First-principles data

[PBEsol+D3(BJ)] tetragonal copper gallium sulfide (CuGaS₂) (P4/mmm): density of states within about 0.4 eV of the Fermi level = 0.369 states/eV per atom
[PBEsol] orthorhombic PtCoFe₂ (Cmcm), (001) surface plane, 6.1 Å thick: surface energy = 2.19 J/m²
[SevenNet-0 (machine-learned potential)] trigonal AlIn₂AsSb₂ (P3m1), zinc substituting for aluminum (Zn_Al), substitution level 1/4: substitution energy = 0.12 eV
[PET-OMat-S (machine-learned potential)] cubic ordered Na₀.₂₅Li₀.₇₅Cl (Pm3̄m): shear modulus (Hill average) = 18.67 GPa, Young's modulus (Hill average) = 46.31 GPa, energy of mixing from LiCl and NaCl in the Fm-3m structure = 32.20 meV/atom, Poisson's ratio (Hill average) = 0.240, longitudinal speed of sound in a polycrystal = 5.162 km/s, transverse speed of sound in a polycrystal = 3.019 km/s
[PBE+D3(BJ)] rhombohedral FePSe₃ (R3̄), ultrathin sheet, 1 ML (remark: doubtful): computed smallest direct gap = 0.309 eV; vs experiment: bulk FePSe3 (rhombohedral, R-3): optical gap 1.3 eV
[LDA] trigonal Mo₃CrC₂N₂ (P3̄m1) (remark: doubtful): computed band gap = 0.00 eV
[r2SCAN] monoclinic RuMoGe₂ (P2₁), (100) surface plane, 14.7 Å thick: density of states within about 0.2 eV of the Fermi level = 0.674 states/eV per atom
[rev-vdW-DF2] Fe3CoPdNi (Amm2): magnetic moment = 1.72 μB per atom
[revTPSS] rhombohedral ordered In₀.₅Ga₀.₅Se (R3m), ultrathin sheet, layer count 3 (remark: doubtful): ionization energy = 5.13 eV
[PBEsol] NiSi, (001) film, about 9 Å thick, with Fe for the outermost Ni: magnetic moment = 0.11 μB per atom
[PBEsol] orthorhombic ordered Al₀.₇₅Ga₀.₂₅P₀.₂₅Sb₀.₇₅ (Amm2): formation energy = -0.14 eV per atom
[PBEsol] Pt3NiGeSi3 (Pm), Ga substituting for Si (next to 2 Ge, 1 Ni and 5 Pt), 1 in 12: lattice constant a = 5.491 Å, lattice constant b = 3.563 Å, lattice constant c = 5.930 Å, mean distance from the doped site to its 8 nearest neighbours = 2.630 Å, change in volume per atom = 0.343 %